Computed values

| formula | symmetry | system | theory | remark | result |
|---|---|---|---|---|---|
| SrGeF6 | R-3m, rhombohedral | (11-20) surface plane, t_film = 7.1 Å | LDA | - | valence band maximum below the vacuum level 9.8 eV |
| RhCuZn6 | Pmm2, orthorhombic | V_{Cu}×, 32-site supercell | PBEsol | - | density of states within about 0.4 eV of the Fermi energy 0.311 states/eV per atom |
| VPd5As | P4/mmm | neutral Pd vacancy (12-fold site), 28-atom cell | r2SCAN | doubtful | M_tot per cell 8.071 Bohr magnetons |
| Cd3Zn3S2Te2Se2 | Pm | - | GLLB-SC | - | calculated energy gap 1.0 eV |